Simulation summary

MACE-MPA-0 (machine-learned potential) gives Co4Cu3Al7 [P3m1] (uniaxial [11-20] strain of -0.8%) an energy difference ΔE with respect to the unstrained lattice of 0.322 meV/atom and a uniaxial tensile stress (negative in compression) of -1.012 GPa.
GFN1-xTB (tight binding) predicts that Sn5Ge7 [P3] (under +2.4% shear between [0001] and [11-20]) has an energy difference ΔE with respect to the unstrained lattice of 1.040 meV/atom and a σ_shear of 0.498 GPa.
PET-OMat-S+D3(BJ) (machine-learned potential) gives portlandite (CaH2O2) (-0.75% (0001) biaxial strain) an energy difference ΔE with respect to the unstrained lattice of 0.477 meV/atom and a mean in-plane stress σ_∥ (positive = tensile) of -0.972 GPa.
GGA-PBE predicts that chalcopyrite MgSiN2 (+2.25% biaxial strain in (001), no Poisson relaxation) has an energy difference ΔE with respect to the unstrained lattice of 12.53 meV/atom and a mean in-plane stress σ_∥ (positive = tensile) of 8.057 GPa.
PBE+D3(BJ) gives Cd2I3Cl [R-3m] (+1.6% biaxial strain in (0001), no Poisson relaxation) an energy difference ΔE with respect to the unstrained lattice of 2.470 meV/atom and a mean in-plane stress σ_∥ (positive = tensile) of 0.877 GPa.
MACE-MPA-0 (machine-learned potential) predicts that Ni2Cu3 [R-3m] (uniaxial [0001] strain of +1%) has an energy difference ΔE with respect to the unstrained lattice of 0.891 meV/atom and a uniaxial tensile stress (negative in compression) of 2.482 GPa.
MACE-MPA-0 (machine-learned potential) gives CdZn2O3 [P3m1] (+1% (0001) biaxial strain) an energy difference ΔE with respect to the unstrained lattice of 1.339 meV/atom and a mean in-plane stress σ_∥ (positive = tensile) of 1.540 GPa.
PET-OMat-S (machine-learned potential) gives CaPbPt3O8 [R3m] (+1.5% uniaxial strain along [11-20]) an energy difference ΔE with respect to the unstrained lattice of 1.447 meV/atom and a uniaxial tensile stress (negative in compression) of 2.114 GPa.
GGA-PBE predicts that Hf4CP4 [I4/mmm] (-2.4% biaxial strain in the (001) plane) has an energy difference ΔE with respect to the unstrained lattice of 15.54 meV/atom and a mean in-plane stress σ_∥ (positive = tensile) of -4.422 GPa.
PET-MAD-S 1.6+D3(BJ) (machine-learned potential) predicts that GeSi2N4 [Cc] (uniaxial [010] strain of -0.8%) has an energy difference ΔE with respect to the unstrained lattice of 0.767 meV/atom and a uniaxial tensile stress (negative in compression) of -3.012 GPa.
r²SCAN predicts that BN [F-43m] (uniaxial [110] strain of -1.2%) has an energy difference ΔE with respect to the unstrained lattice of 2.527 meV/atom and a uniaxial tensile stress (negative in compression) of -11.60 GPa.
SevenNet-0 (machine-learned potential) gives SrPbZr2O6 [I-42m] (uniaxial [100] strain of +2%) an energy difference ΔE with respect to the unstrained lattice of 3.048 meV/atom and a uniaxial tensile stress (negative in compression) of 3.402 GPa.
RPBE gives LaAlTa2S8 [Cm] (-3% (001) biaxial strain) (remark: doubtful: it includes the strain energy of another functional's geometry) an energy difference ΔE with respect to the unstrained lattice of 20.87 meV/atom.
PET-OMat-S (machine-learned potential) predicts that InAlSb2 [P3m1] (+1.8% shear strain between [11-20] and [0001]) has an energy difference ΔE with respect to the unstrained lattice of 0.615 meV/atom and a σ_shear of 0.327 GPa.
PET-OMAD-S (machine-learned potential) gives rock-salt PbTe (uniaxial [001] strain of +1%) an energy difference ΔE with respect to the unstrained lattice of 1.103 meV/atom and a uniaxial tensile stress (negative in compression) of 1.035 GPa.
GGA-PBEsol gives Au3InSb [P2/m] (uniaxial [001] strain of +3%) (remark: doubtful) an energy difference ΔE with respect to the unstrained lattice of 2.439 meV/atom.